RuCoNiCu (I-4m2), (100) surface, 5.3 Å film / GGA-PBEsol / work function φ 5.0 eV
HfC, film, in (001) orientation,, around 12 angstroms thick, outermost hafnium swapped out for niobium / r²SCAN / work function φ 3.6 eV
Nb2AsP (Imm2), (010) surface, 6.8 Å film / DFT-LDA / work function φ 4.8 eV
BaCd₂Sb₂, film, in (101̄1) orientation,, ~7 Å thick, indexed on the ordered crystal's axes, outermost Ba replaced by Eu / GGA-PBEsol / work function φ 3.8 eV
Pb₃SiC₂, neutral Pb antisite on the Si site (PbSi) in a sheet, supercell of 24 atoms / GGA-PBEsol (remark: doubtful) / work function φ 4.2 eV
Nb2AlC MAX phase (P63/mmc), (10-10) surface, 10.7 Å film / r²SCAN / work function φ 4.1 eV
(001)-oriented orthorhombic HfTa₂C₃ surface (No. 63), slab thickness = 9.0 Å / GGA-PBEsol / work function φ 3.5 eV
(112̄0)-oriented rhombohedral CoNiSi₄ surface (No. 166), slab thickness = 7.5 Å / rev-vdW-DF2 / work function φ 5.1 eV